DFT results

compound & symmetry & system & method & surface oxygen vacancy formation energy [eV] \\
\hline
O3 V1 Y1 & Pnma & - & r²SCAN+U & 5.16 \\
pyrochlore Y$_2$Mn$_2$O$_7$ & - & - & r²SCAN+U & -0.97 \\
Mo5 O8 Sn1 & P2$_1$/c & - & r²SCAN+U & 3.75 \\
tetragonal PbVO$_3$ & - & element: O, face: (1 0 0) & r²SCAN+U & 3.43 \\
Lu1 O4 W1 & P2/c & - & r²SCAN+U & 5.10 \\
Lu2 O5 Zr1 & P-1 & element: O & r²SCAN & 6.56 \\
O9 Ti1 V3 & Cc & element: O, u: V 2 & r²SCAN+U with 2 eV on V & 1.95 \\
pyrochlore Lu$_2$V$_2$O$_7$ & - & element: O, face: (1 0 0) & r²SCAN+U & 3.43 \\
Bi2GeO5 & Cmc21 & element: O, face: (3 1 0) & r²SCAN+rVV10 & 1.76 \\
Ca2 O3 V1 & P-3m1 & - & r²SCAN+U & 6.12 \\
Bi1 Ca2 Ga1 O6 & P2$_1$/c & element: O, face: (1 0 0) & r²SCAN & -0.42 \\
Sr2NiUO6 & P21/c & element: O, face: (0 0 1) & r²SCAN+U & 4.40 \\
Mg1 O9 V3 & C2/c & - & r²SCAN & -0.27 \\
Ba5V5O14 & P-3m1 & - & r²SCAN+U & 4.96 \\
ZnSb2O4 & P42/mbc & - & r²SCAN & 3.46 \\
Ir1 O9 V3 & C2/c & - & r²SCAN+U & 1.83 \\
Ni2 O8 Te3 & C2/c & - & r²SCAN+U & 3.07 \\
Ba7 Ca2 Mn3 Nb2 O20 & R-3m & - & r²SCAN+U & 2.55 \\
Bi3AlO6 & Cmc21 & - & r²SCAN & 3.24 \\
Mg1 O3 V1 & P-1 & element: O & r²SCAN+U & 4.30 \\
WMo2O6 & P42/mnm & - & r²SCAN+U & 3.46 \\
manganese aluminum oxide spinel & Fd-3m & - & r²SCAN+U & 6.38 \\
Ba3 In2 O6 & I4/mmm & - & r²SCAN & 3.96 \\
MgV4O8 & P-1 & - & r²SCAN+U & 4.69 \\